Compound, Symmetry, System, Functional, BEEF-vdW error estimate for E_ads(S) [eV]
LiPd(0001), P-6m2, slab: large, the study of adsorption in BEEF-vdW (on RPBE's structures), 0.26